Simulation summary

A silicon interstitial (Si_i) in 3C-SiC in F-43m (3C polytype, charge +3, spin 1/2, about C3v symmetry, nucleus: Si with 4 C at 1.82 to 1.83 Å and 6 Si at 2.38 to 2.40 Å, part of the defect and with the most spin) was studied in HSE06 hybrid DFT (remark: the cell is far too small for this state), where its net spin on the atom (in its Voronoi cell) equals 0.032 electrons, its net p spin on the atom (in its PAW sphere) equals 0.007 electrons and its net d spin on the atom (in its PAW sphere) equals 0.007 electrons.

Within PBEsol on HSE06 geometries, a complex of silicon at the hafnium position and tungsten at the hafnium position (SiHf–WHf) in monoclinic HfO2 in P21/c (charge -2, spin 1, about C1 symmetry, nucleus: Hf with 7 O at 2.07 to 2.22 Å, 3.16 Å from the atom with the most spin) (remark: may be spin-contaminated) is found to have a net spin on the atom (in its Voronoi cell) of 0.007 electrons.